1. orthorhombic Na₂MgZnSb₂ (Ibam, no. 72): r²SCAN+rVV10 n-type DOS effective mass 0.40 m₀, conduction band effective density of states Nc at 300 K 6.4e+18 cm^-3, gap to the next-higher conduction band 0.63 eV, effective mass of holes 0.39 m₀, hole density-of-states effective mass 1.6 m₀, effective density of states in the valence band at 300 K 5.3e+19 cm^-3
2. Ca6Co3ScO12 (C2): r²SCAN+U n-type DOS effective mass 20 m₀, conduction band effective density of states Nc at 300 K 2.3e+21 cm^-3, CB1–CB2 separation within the CBM spin channel 0.42 eV, effective mass of holes 12 m₀, hole density-of-states effective mass 12 m₀, effective density of states in the valence band at 300 K 1.1e+21 cm^-3
3. monoclinic Na₂Mg₂WO₆ (C2/m, no. 12): r2SCAN meta-GGA n-type DOS effective mass 3.4 m₀, conduction band effective density of states Nc at 300 K 1.6e+20 cm^-3, gap to the next-higher conduction band 0.31 eV, effective mass of holes 4.8 m₀, hole density-of-states effective mass 4.9 m₀, effective density of states in the valence band at 300 K 2.7e+20 cm^-3
4. monoclinic CaSbF₅ (C2/c, no. 15): r2SCAN meta-GGA n-type DOS effective mass 5.6 m₀, conduction band effective density of states Nc at 300 K 3.3e+20 cm^-3, gap to the next-higher conduction band 0.67 eV, effective mass of holes 5.4 m₀, hole density-of-states effective mass 4.9 m₀, effective density of states in the valence band at 300 K 2.7e+20 cm^-3
5. Rb2AgScI6 (Fm-3m): r²SCAN+rVV10 n-type DOS effective mass 4.0 m₀, conduction band effective density of states Nc at 300 K 2e+20 cm^-3, gap to the next-higher conduction band 0.00 eV, effective mass of holes 0.72 m₀, hole density-of-states effective mass 5.6 m₀, effective density of states in the valence band at 300 K 3.3e+20 cm^-3
6. Pb2Hg4O(NO3)6 (Fd-3m): r2SCAN meta-GGA n-type DOS effective mass 0.51 m₀, conduction band effective density of states Nc at 300 K 9.2e+18 cm^-3, gap to the next-higher conduction band 1.47 eV, VB1–VB2 splitting 0.00 eV
7. monoclinic Fr₅RbH₆ (C2/m, no. 12): r²SCAN+rVV10 n-type DOS effective mass 0.87 m₀, conduction band effective density of states Nc at 300 K 2e+19 cm^-3, gap to the next-higher conduction band 0.89 eV, effective mass of holes 0.70 m₀, hole density-of-states effective mass 1.4 m₀, effective density of states in the valence band at 300 K 4.2e+19 cm^-3
8. CaCu3Ga2Ta2O12 (Pn-3): r2SCAN meta-GGA n-type DOS effective mass 15 m₀, conduction band effective density of states Nc at 300 K 1.5e+21 cm^-3, CB1–CB2 separation within the CBM spin channel 0.00 eV, effective mass of holes 15 m₀, hole density-of-states effective mass 13 m₀, effective density of states in the valence band at 300 K 1.2e+21 cm^-3
9. triclinic Co(PF₆)₂ (P1̄, no. 2): r²SCAN+U+rVV10 n-type DOS effective mass 34 m₀, conduction band effective density of states Nc at 300 K 4.9e+21 cm^-3, CB1–CB2 separation within the CBM spin channel 1.02 eV, in-plane hole effective mass m*h,∥ 42 m₀, hole density-of-states effective mass 29 m₀, effective density of states in the valence band at 300 K 4e+21 cm^-3
10. trigonal SrHoInCl₆ (P3̄1c, no. 163): r²SCAN+rVV10 n-type DOS effective mass 3.3 m₀, conduction band effective density of states Nc at 300 K 1.5e+20 cm^-3, gap to the next-higher conduction band 0.07 eV, effective mass of holes 1.1 m₀, hole density-of-states effective mass 0.99 m₀, effective density of states in the valence band at 300 K 2.5e+19 cm^-3
11. tetragonal Rb₅LiO₂Te (P4/mmm, no. 123): r²SCAN+rVV10 n-type DOS effective mass 0.42 m₀, conduction band effective density of states Nc at 300 K 6.9e+18 cm^-3, gap to the next-higher conduction band 1.93 eV, effective mass of holes 2.6 m₀, hole density-of-states effective mass 8.3 m₀, effective density of states in the valence band at 300 K 6e+20 cm^-3
12. tetragonal Hg₃BeS₄ (I4̄2m, no. 121): r2SCAN meta-GGA n-type DOS effective mass 0.11 m₀, conduction band effective density of states Nc at 300 K 9.6e+17 cm^-3, gap to the next-higher conduction band 2.07 eV, effective mass of holes 0.72 m₀, hole density-of-states effective mass 1.3 m₀, effective density of states in the valence band at 300 K 3.6e+19 cm^-3
13. Rb2PdO2 (Immm): r2SCAN meta-GGA n-type DOS effective mass 4.3 m₀, conduction band effective density of states Nc at 300 K 2.2e+20 cm^-3, gap to the next-higher conduction band 2.31 eV, effective mass of holes 2.0 m₀, hole density-of-states effective mass 5.2 m₀, effective density of states in the valence band at 300 K 3e+20 cm^-3
14. monoclinic BaLaCl₅ (C2/c, no. 15): r²SCAN+rVV10 n-type DOS effective mass 29 m₀, conduction band effective density of states Nc at 300 K 3.9e+21 cm^-3, gap to the next-higher conduction band 0.00 eV, effective mass of holes 1.7 m₀, hole density-of-states effective mass 1.7 m₀, effective density of states in the valence band at 300 K 5.6e+19 cm^-3
15. monoclinic Rb₄AgAuBi₂ (C2/m, no. 12): r²SCAN+rVV10 n-type DOS effective mass 0.23 m₀, conduction band effective density of states Nc at 300 K 2.8e+18 cm^-3, gap to the next-higher conduction band 0.14 eV, effective mass of holes 2.6 m₀, hole density-of-states effective mass 6.2 m₀, effective density of states in the valence band at 300 K 3.8e+20 cm^-3
16. orthorhombic CaNiFeO(PO₄)₂ (Pnma, no. 62): r²SCAN+U n-type DOS effective mass 3.0 m₀, conduction band effective density of states Nc at 300 K 1.3e+20 cm^-3, CB1–CB2 separation within the CBM spin channel 0.00 eV, energy of the opposite-spin conduction band minimum above the CBM 1.75 eV, effective mass of holes 8.0 m₀, hole density-of-states effective mass 8.9 m₀